DFT results

Ta (tantalum) (space group Im-3m), tungsten on the tantalum sublattice at the γus configuration for (110) slip by 1/2[1-11]
functional: RPBE on r2SCAN geometries
remark: not checked against measurements
ΔE_seg (site adjacent to the fault plane, nearest position, negative = segregation favored): 0.196 eV
minimum segregation energy among sites near the fault, negative if attractive: -0.002 eV

the reaction AlH(N(CH3)2)2* → AlH(N(CH3)2)* + N(CH3)2* on Al/Rh-terminated RhAl(110)
functional: r2SCAN+rVV10//rev-vdW-DF2
remark: this method puts whole depositions too far uphill
reaction energy E_rxn, non-interacting separate adsorbates: 0.51 eV

SiH2F2* on Si-terminated IrSi(011) (setting with b < a < c)
functional: r2SCAN+rVV10//rev-vdW-DF2
remark: the same calculation in rev-vdW-DF2 missed its lab check on binding energies; some starts fell apart, so it may be short-lived
ΔG of adsorption at 200 °C and a pressure of 10 Pa, harmonic adsorbate model: 0.74 eV
ΔG of adsorption at 300 °C and a pressure of 10 Pa, harmonic adsorbate model: 0.96 eV
ΔG of adsorption at 400 °C and a pressure of 10 Pa, harmonic adsorbate model: 1.17 eV

amorphous 3:1:1 indium-gallium-zinc oxide, O atom (neighbours Ga at 1.94 Å (which has 4 O), In at 2.07 Å (5 O), In at 2.24 Å (5 O), In at 2.39 Å (6 O); 2.27 Å from the defect) at an O vacancy holding one H (charge +1; as H on metal; the missing O was bonded to 2 In and 1 Ga; nearest metals Ga at 1.6 Å, In at 2.2 Å, In at 2.6 Å, In at 3.2 Å and In at 3.6 Å)
functional: HSE06 on r2SCAN geometries
remark: such values missed their lab check; a learned potential made the glass
¹⁷O quadrupolar coupling constant C_Q: 2.56 MHz
ηQ: 0.55

Mo(110), with half a layer of O in threefold hollows (2×1), C atom (bonded to 3 H and S) of intact adsorbed MeSO3H, coverage 0.89 per nm²
functional: PBEsol ΔSCF on r2SCAN+rVV10 geometries
remark: its lab check passed, but had no case like this; at best metastable, as a reacted form is lower
carbon 1s electron binding energy below the Fermi level after calibration against a single experimental peak: 285.70 eV

Ru (space group P63/mmc), solute Au on the (0001) surface, unreconstructed, with the A step (close-packed, with a square microfacet), on the vicinal (01-19) surface with terraces 10.5 Å wide on average, between A and B steps in turn, one Au per 8.1 Å of step, with Au in place of a top-layer Ru atom in the terrace's middle
functional: PBEsol
height relative to the unrelaxed terrace: 0.23 angstrom
d_min(Au-Ru): 2.76 angstrom

melt-quenched amorphous InGaZnO4 (quench rate 3 K/ps), O atom (bonded to 3 Ga; 3.03 Å from the defect) at an O vacancy (charge 0; the missing O was bonded to 3 In; nearest metals In at 1.7 Å, In at 2.1 Å, In at 2.4 Å, Ga at 2.9 Å and Ga at 3.5 Å)
functional: r2SCAN
remark: not checked against measurements; a learned potential made the glass; with the core hole its sign may differ
initial-state ΔBE(O 1s) vs. the O mean in the defect-free film: 0.06 eV
initial-state oxygen 1s core-electron binding energy minus that of the same atom without the defect: 0.23 eV

zincblende SiGe, silicon vacancy (V(Si)), an ordered alloy, charge +1, spin 1/2, about C3v symmetry, nucleus: Si with 4 Ge at 2.40 to 2.41 Å, 9.82 Å from the atom with the most spin, mean of 3 alike
functional: PBEsol on HSE06 geometries
remark: sensitive to the k-mesh; rough, as it's sensitive to the k-mesh; the isotropic part lacks core polarization
²⁹Si isotropic hyperfine coupling constant: -1.78 MHz
²⁹Si anisotropic HFCC A_aniso (A∥ = A_iso + 2A_aniso): -0.94 MHz